First-principles data

r²SCAN+rVV10 run on hexagonal GaN(10-10) with a Sr3P2O8(0001) overlayer finished: work of separation = 0.83 J m⁻², minimum interfacial distance = 2.09 Å, interface dipole Δ = -2.82 eV
r2SCAN run on RhGa on α-Ga2O3(11-20) finished: interface energy E_int = 1.86 J m⁻²
r2SCAN run on Tc3Al in contact with amorphous ZrO2 (remark: a learned potential made the glass; this method failed a lab check: effective work function on HfO₂) finished: gate electrode EWF = 4.034 eV
r²SCAN+rVV10 run on Ti(10-10) with a LaOF(001) overlayer (remark: this method missed its lab check) finished: optical dielectric constant of the film along the surface normal = 3.15
HSE06+SOC run on Si/Si0.25Ge0.75 on Si0.25Ge0.75(001) finished: conduction band offset E_c(Si0.25Ge0.75) − E_c(Si) = 0.693 eV, valence band offset E_v(Si) − E_v(Si0.25Ge0.75) = -0.396 eV, calculated band gap E_g of Si = 0.627 eV, calculated band gap E_g of Si0.25Ge0.75 = 0.925 eV
r²SCAN+rVV10 run on MoSi2N4/MoxW1−xSe2 (x = 0.5) bilayer finished: areal binding energy = 19.06 meV Å⁻², interlayer distance = 3.397 Å, interface dipole Δ = -0.139 eV
a dielectric-dependent hybrid+SOC run on junction between SrTiO3 and LaAlO3 on LaAlO3(001) finished: valence band offset E_v(SrTiO3) − E_v(LaAlO3) = 0.112 eV, calculated band gap E_g of SrTiO3 = 3.705 eV, calculated band gap E_g of LaAlO3 = 5.680 eV [observed: the interface of SrTiO3 with LaAlO3: valence band offset = 0.35 eV (SrTiO3's edge is the higher, LaAlO3 film grown by molecular beam epitaxy on SrTiO3, core-level photoemission)]
r2SCAN run on Si with an amorphous Si0.8Al0.2O1.9 overlayer (remark: a learned potential made the glass; this method failed its lab check) finished: gate insulator density ρ_ins = 2.261 g/cm3, optical permittivity of the dielectric = 2.173
HSE06+SOC run on junction between AlAs and AlAs1−xPx (x = 0.3125) on GaAs(001) finished: conduction band offset E_c(AlAs0.6875P0.3125) − E_c(AlAs) = -0.147 eV, valence band offset E_v(AlAs) − E_v(AlAs0.6875P0.3125) = 0.105 eV, calculated band gap E_g of AlAs = 1.971 eV, calculated band gap E_g of AlAs0.6875P0.3125 = 1.930 eV
r2SCAN run on crystalline OsTi in contact with amorphous Al2O3, interfacial oxygen 2 nm⁻² (remark: a learned potential made the glass; this method failed its lab check) finished: gate electrode EWF = 4.555 eV
r²SCAN+rVV10 run on V3B4(001) with a NdZn(110) overlayer finished: work of separation = 3.70 J m⁻², minimum interfacial distance = 2.29 Å, CPD = -0.74 eV
r²SCAN+rVV10 with HSE06 band edges run on AlB2-type YSi2(11-20) on CaZn2As2(0001) (remark: this method failed a lab check: a barrier's change between two metals on one substrate) finished: barrier height Φ_Bn = 1.07 eV, barrier height Φ_Bp = 0.15 eV
r²SCAN+rVV10 with HSE06 band edges run on WTe2/WS2 bilayer finished: conduction band offset E_c(WTe2) − E_c(WS2) = 0.187 eV
r²SCAN+rVV10 with HSE06 band edges run on monolayer BiOCl on Mo(100) (remark: this method failed a lab check: a barrier's change between two contacts, against spectra) finished: barrier height Φ_Bp = 4.066 eV
r2SCAN run on VPt3/InP(110) stack finished: interface energy E_int = 0.14 J m⁻²
r²SCAN+rVV10 run on Pnma Na2S5(110) on Fd-3m ZnGa2O4(110) finished: work of separation = 0.76 J m⁻², minimum interfacial distance = 2.24 Å, interface dipole Δ = -1.00 eV
HSE06 run on Cu_i at the Al0.5Ga0.5As/GaAs(001) heterointerface, 1.56×10¹⁴ per cm² finished: E(solute at interface) − E(solute in bulk GaAs) = -0.21 eV, E(solute at interface) − E(solute in bulk Al0.5Ga0.5As) = 0.01 eV, impurity energy difference (Al0.5Ga0.5As bulk minus GaAs bulk) = -0.22 eV
r²SCAN+rVV10 run on TiS2(0001) with a SrZn2P2(0001) overlayer finished: work of separation = 0.58 J m⁻², minimum interfacial distance = 2.63 Å, interface dipole Δ = -1.40 eV
r²SCAN+rVV10 with dielectric-dependent hybrid r²SCAN band edges run on AgGaS2(103)/CuAlSe2(103) interface, lattice match 2 (remark: not checked against measurements) finished: valence band offset E_v(AgGaS2) − E_v(CuAlSe2) = -0.67 eV, conduction band offset E_c(AgGaS2) − E_c(CuAlSe2) = -0.58 eV
a dielectric-dependent hybrid+SOC run on CaHf0.75Ge0.25O3/Sr0.5Pb0.5TiO3 on GdScO3(001) finished: valence band offset E_v(CaHf0.75Ge0.25O3) − E_v(Sr0.5Pb0.5TiO3) = -1.430 eV, calculated band gap E_g of CaHf0.75Ge0.25O3 = 6.420 eV, calculated band gap E_g of Sr0.5Pb0.5TiO3 = 2.601 eV
r²SCAN+rVV10 run on ZrN(100) with a SiO2(001) (I-42d) (distorted by relaxation) overlayer (remark: this method missed its lab check) finished: film k-value (static, out-of-plane) = 4.13
r2SCAN run on Dy/BP(001) stack finished: interface energy E_int = -1.16 J m⁻²
dielectric-dependent PBE0 run on GaN with an amorphous Sc0.9Zr0.1O1.55 overlayer (remark: a learned potential made the glass) finished: calculated E_g,ins = 5.823 eV
r2SCAN run on Nb3Pd in contact with amorphous HfSiO4 (remark: a learned potential made the glass) finished: vacuum WF of the gate electrode with the dielectric removed = 3.950 eV, rigid work of separation = 1.519 J m⁻²